Ni<sub>2</sub>MnGa (#139), (100) surface, 3.7 Å slab by PBE => magnetic moment 1.12 μB per atom
FeCo, thin film exposing the (110) face, ~10 Å thick by PBEsol => magnetic moment 2.22 μB per atom
Ti<sub>2</sub>Cl<sub>3</sub>Br<sub>3</sub> (#146), 2D form, 2-layer slab by optB88-vdW => magnetic moment 0.25 μB per atom
SnNbVS<sub>6</sub> (#8), 2D form, number of layers: 1 by HSE06 => magnetic moment 0.22 μB per atom
MgZnV<sub>2</sub>F<sub>10</sub> (#5) by PBEsol => magnetic moment 0.29 μB per atom
CdFeBr<sub>4</sub> (#12) by HSE06 => magnetic moment 0.67 μB per atom
MnFeTe<sub>2</sub> (#164), (10-10) surface, 14.1 Å slab by LDA => magnetic moment 1.15 μB per atom
FeCoB2 (Pmn21), (100) surface, 7.5 Å film by PBEsol => magnetic moment 0.27 μB per atom
hcp Ni (P63/mmc), (11-20) surface, 5.0 Å film by PBE => magnetic moment 0.70 μB per atom
PdNi (#187), (11-20) surface, 8.0 Å slab by r²SCAN => magnetic moment 0.63 μB per atom
MnAuIn4 (I422) by PBE => magnetic moment 0.57 μB per atom
VSn<sub>3</sub>O<sub>8</sub> (#71) by LAK => magnetic moment 0.08 μB per atom
cobalt (#225), (001) surface, 5.2 Å slab by PBEsol => magnetic moment 1.75 μB per atom
AuCrO<sub>2</sub> (#166) by PBE => magnetic moment 0.75 μB per atom
MgMn<sub>6</sub>Sn<sub>5</sub>Ge (#183) by r2SCAN+rVV10 => magnetic moment 1.54 μB per atom
NiSnBr<sub>6</sub> (#146), 2D form, 2-layer slab by PBEsol => magnetic moment 0.25 μB per atom
TiIn (#187), (11-20) surface, 9.3 Å slab by PBEsol => magnetic moment 0.02 μB per atom
CuAl2-type CrSb2 (I4/mcm), (101) surface, 4.2 Å film by PBEsol => magnetic moment 1.25 μB per atom
L12 Fe<sub>3</sub>Ni, (111) surface, 8.3 Å slab by PBE => magnetic moment 2.15 μB per atom
iron monoboride (#141), (110) surface, 6.2 Å slab by PBEsol => magnetic moment 0.72 μB per atom
Ta<sub>3</sub>Cr<sub>2</sub>NbC<sub>6</sub> (#25) by PBEsol (remark: doubtful) => magnetic moment 0.34 μB per atom
iron, thin film exposing the (110) face, thickness ≈ 10 Å, Ru substituted for the outermost Fe by PBE => magnetic moment 1.49 μB per atom
Fe<sub>2</sub>Mn (#139), (001) surface, 15.9 Å slab by r²SCAN (remark: doubtful) => magnetic moment 2.15 μB per atom
IrNi<sub>3</sub> (#166) by r2SCAN+rVV10 => magnetic moment 0.77 μB per atom
rock-salt MnO (Fm-3m), (001) surface, 8.7 Å film by optB88-vdW (remark: not the ground state) => magnetic moment 2.42 μB per atom
ZrVSe4 (Pc), (010) surface, 19.0 Å film by r²SCAN => magnetic moment 0.17 μB per atom
MnP-type chromium phosphide, (100) surface, 8.0 Å slab by PBE (remark: doubtful) => magnetic moment 0.00 μB per atom
SrNiO<sub>2</sub> (#63) by LDA => magnetic moment 0.10 μB per atom
GdPt<sub>3</sub> (#221), (111) surface, 7.1 Å slab by r²SCAN => magnetic moment 1.76 μB per atom
La<sub>2</sub>MnGa<sub>6</sub> (#225), (111) surface, 5.1 Å slab by PW91 => magnetic moment 0.28 μB per atom
CoNi2 (C2/m), (100) surface, 18.0 Å film by PBEsol => magnetic moment 0.99 μB per atom
FeCo<sub>2</sub>, thin film exposing the (0001) face, ~12 Å slab cut parallel to the {111} planes of the cubic parent structure by LDA => magnetic moment 1.72 μB per atom